DFT results

Al2O3 on As-terminated In0.5Ga0.5As(001), added S atom (bonded to 1 Ga at 2.28 Å and 1 In at 2.46 Å with an angle of 110°; 1.0 Å into the In0.5Ga0.5As from the interface) at an As dangling bond (backed by one As, one Ga and one In) with S in place of the As (charge -2; 1.0 Å into the In0.5Ga0.5As from the interface) in a stack | r²SCAN ΔSCF on HSE06 geometries (remark: atoms' shifts narrowly missed their lab check; one small model of the interface; the alloy is an ordered stand-in; includes a wider rearrangement of the stack) | S 2p3/2 line position on the binding-energy scale (In₀.₅Ga₀.₅As VBM at zero, calibrated to one measured line): 160.22 eV
W(110), with half a layer of O in threefold hollows (2×1), S atom (in SH; bonded to H, and to 3 W of the surface) of the adsorbed product of the step H2S → SH* + H* (H2S dissociates at a bond to H), coverage 0.88 per nm² | PBEsol ΔSCF on r²SCAN+rVV10 geometries (remark: its lab check passed, but had no case like this; the product may have lower forms) | S 2p3/2 core-level binding energy (CLBE, Fermi-level reference, aligned to one measured peak): 162.43 eV
adsorbate-free Si(111) (2×2) surface with adatoms and rest atoms, S atom (in C2H5S; bonded to C, and to Si of the surface) of reacted EtSH (split into C2H5S (on Si) and H (on Si)), coverage 0.65 per nm² | HSE06 ΔSCF on r²SCAN+rVV10 geometries (remark: its lab check passed, but had no case like this; the real surface's full reconstruction is left out; other products may be lower) | binding energy Eb of the sulfur 2p3/2 level with respect to the vacuum level of the surface without adsorbates (calibrated to one measured line): 166.73 eV
(SH + H)/Ge(100)-(2×1) (one pair per dimer, all SH on one side of the row), surface S atom (bonded to H and Ge, and to Hf of the adsorbate; level with the adsorbate-free surface's top heavy atom) beside the adsorbed product of the step S-H* + HfCl4 → S-HfCl3* + HCl, coverage 0.78 per nm² | r²SCAN ΔSCF on r²SCAN+rVV10 geometries (remark: its lab check passed, but had no case like this; the product may have lower forms) | binding energy Eb of the sulfur 2p3/2 level with respect to the vacuum level of the surface without adsorbates (calibrated to one measured line): 167.95 eV